Computed values

## WMoGeSi3 (Cmcm)
r2SCAN+D3(BJ)+SOC results
density of states within about 0.4 eV of the Fermi energy: 0.112 states/eV per atom

## CdSiAs2 (cadmium silicon arsenide) (P-4m2), neutral Cd-on-As antisite (Cd_As), simulation box of 32 atoms
DFT (r2SCAN) results
density of states within about 0.4 eV of the Fermi energy: 0.205 states/eV per atom

## Cs2TeI4 (I4/mmm)
DFT-PBEsol results
elastic tensor component C13: 4.83 GPa
elastic tensor component C33: 12.01 GPa
elastic tensor component C44: 4.97 GPa
Voigt-Reuss-Hill Poisson ratio ν_VRH: 0.246
polycrystalline longitudinal elastic wave velocity vl: 1.815 km s⁻¹
transverse elastic wave velocity in the polycrystal: 1.053 km s⁻¹

## Sn3Ge5Se5Te3 (Cm), As atom occupying a Se lattice site (As_Se) (site 1 of 4), site fraction 1/10
DFT (LDA) results
remark: doubtful: it includes the strain energy of another functional's geometry
substitution energy E_sub: 1.15 eV

## MgHf2C (R3m), (11-20) surface, 8.1 Å film
DFT-PBEsol results
E_surf: 2.12 J/m²

## ordered Sn0.5Si3.5C (Cm), neutral Li in an interstitial position (Li_i), 30-atom supercell, referenced to the pure elements
hybrid DFT (HSE06) results
remark: doubtful: it includes the strain energy of another functional's geometry
formation energy: 0.42 eV

## intermetallic Pt7Ag4 (C2/m), (001) surface, 20.1 Å thick film
PET-OMAD-S (machine-learned potential) results
E_surf: 1.67 J/m²

## A15 V3Sn, Mo atom occupying a vanadium lattice site (Mo_V), site fraction 1/24
MACE-MPA-0 (machine-learned potential) results
substitution energy E_sub: -0.07 eV

## SbSe (C2/m), 2D sheet, 2L
r2SCAN+rVV10 results
remark: doubtful
E_vac − EF: 4.78 eV

## tantalum selenide Ta2Se (P4/nmm), 2D sheet, 1L
DFT (LDA) results
E_vac − EF: 3.95 eV

## intermetallic Li4BaBi2 (R-3m), (10-10) surface, 7.0 Å thick film
vdW-DF3-opt1 results
remark: doubtful: it includes the strain energy of another functional's geometry
E_surf: 0.78 J/m²

## VPt3 (Pm-3m), As substituting for V, 25% As
r2SCAN+SOC results
density of states within about 0.4 eV of the Fermi energy: 0.859 states/eV per atom
total magnetic moment per cell: 4.816 Bohr magnetons
largest local spin magnetic moment μ_spin: 1.696 Bohr magnetons
maximum absolute m_orb over all atomic sites: 0.053 Bohr magnetons

## intermetallic CaNi5Al7 (Imm2)
DFT (r2SCAN) results
cell length a: 4.966 Å
length of lattice vector b: 8.594 Å
c: 8.431 Å

## magnesium scandium zinc oxide MgSc4ZnO8 (R3m), neutral Sc vacancy (V_Sc) (6-fold site), simulation box of 28 atoms
DD-r2SCANH results
remark: doubtful
calculated largest gap near EF: 2.912 eV

## ordered Cs0.5Rb0.5Se3 (P1)
DFT-PBEsol results
remark: doubtful: it relaxed to a cell whose proportions differ from the given one's by over 8%
calculated band gap: 0.68 eV

## cesium vanadium selenide CsVSe2 (C2/c), (001) surface, 5.3 Å thick film
PBEsol+SOC results
net spin moment: 0.50 μB per atom

## RuRhAlSi (F-43m), (110) surface, 6.2 Å film
r2SCAN+D3(BJ) results
E_surf: 2.24 J/m²

## thallium hafnium selenide Tl2HfSe3 (P21/m), (010) surface, 5.9 Å thick film
DFT (r2SCAN) results
E_surf: 0.40 J/m²

## Mn2Fe5Co (I4mm), (100) surface, 3.9 Å film
DFT-PBEsol results
remark: doubtful
average distance from each atom to its closest neighbor: 2.344 Å
slab thickness between the outermost nuclei: 2.651 Å
minimum distance between any two atoms: 2.308 Å

## CdSe (cadmium selenide) (Fm-3m), Fe atom occupying a Cd lattice site (Fe_Cd), site fraction 1/16
PBEsol+DMFT results
largest local d moment surviving at long times in the paramagnet: 3.298 Bohr magnetons
maximum short-time (τ = 0) d-shell moment: 3.365 Bohr magnetons

## Ni3CuAl2 (Cmmm), (100) surface, 6.9 Å film
HSE12s results
remark: doubtful: the k-mesh, or the interpolation on it, may be too coarse
E_vac − EF: 4.40 eV

## intermetallic Ta5W4Pt (P4/mmm)
SG4 results
density of states within about 0.2 eV of the Fermi energy: 0.709 states/eV per atom

## intermetallic Ti8Al (I4/mmm), (001) surface, 3.9 Å thick film
hybrid DFT (HSE06) results
E_vac − EF: 3.58 eV

## ordered Cd0.25Zn0.75Te (P-4m2)
hybrid DFT (HSE06) results
calculated largest gap near EF: 1.916 eV
calculated energy gap between occupied and unoccupied states: 1.916 eV